| formula | case | functional | remark | reaction energy ΔE_r per molecule inserted into the monolayer (from 3.64 to 4.55 molecules/nm², negative if downhill) [eV] |
|---|---|---|---|---|
| adsorbate-free Cu(111) surface | ordered monolayer of the phosphonic acid C8H19O3P (R-PO(OH)2 → RPO3* + H2, R = octyl) | rev-vdW-DF2 | not checked against measurements; a small difference, which magnifies errors | -2.6 |